DFT results

- ordered RaTe₀.₂₅Se₀.₇₅ in Pmmm: r2SCAN+SOC r2SCAN Eg w/ SOC 2.17 eV
- CrLi₅O₄ in P2/m: r2SCAN+U E_hull 46 meV/atom, crystal density 3.09 g cm⁻³